Calculated properties

rMS-RPBEl run on Cs4TlBi3 in Pmm2, neutral fluorine at an interstitial site (F_i), 32-atom supercell, elemental reference states (remark: doubtful: it includes the strain energy of another functional's geometry) finished: ΔEf = -4.00 eV
PET-OMat-S+D3(BJ) (machine-learned potential) run on MgAl2Se2Te2 in C2 finished: GH = 17.34 GPa, VRH Young's modulus = 44.45 GPa, Γ-point frequency of the computational cell's topmost phonon branch = 356.4 cm⁻¹, Poisson's ratio (Voigt–Reuss–Hill average) = 0.282, longitudinal wave velocity of the polycrystalline aggregate = 3.706 km/s, polycrystalline shear wave velocity = 2.044 km/s
DFT (LDA) run on InAuCuBi in P3m1, (11-20) surface, 8.7 Å film finished: work function φ = 4.65 eV
r2SCAN-L run on Au2Sn3 in R-3c, (10-11)-oriented surface, film 11.7 angstroms in thickness (remark: doubtful: it includes the strain energy of another functional's geometry) finished: surface energy σ = 0.36 J/m²
HISS run on aluminum chloride, substitutional lead impurity at the aluminum site (Pb_Al) in a sheet, 1 out of 8 finished: ionization potential = 7.66 eV
DFT-PBEsol run on V3Mo5 in P4/mmm finished: ΔHf = -0.13 eV atom⁻¹
r2SCAN+SOC run on Mg4RhCu3 in P4/mmm, neutral H interstitial, 32-atom cell finished: density of states N(E) averaged over approximately EF ± 0.4 eV = 0.363 states/eV per atom
N12 run on SrZnOTe in P63mc, (11-20) surface, 4.2 Å film finished: ionization potential = 4.68 eV